When the (1 0 0) surface of Mg₂ScCu intermetallic in I4/mmm (slab thickness = 11.1 Å) is calculated with vdW-DF3-opt2 (remark: doubtful), the DOS within ~0.2 eV of EF is 0.709 states/eV per atom. We ran DFT (PBEsol) on the (11-20) surface of Ir₂Cu₃Al₃ intermetallic in P3m1 (slab thickness = 10.4 Å) and found that its DOS within ~0.2 eV of EF is 0.433 states/eV per atom.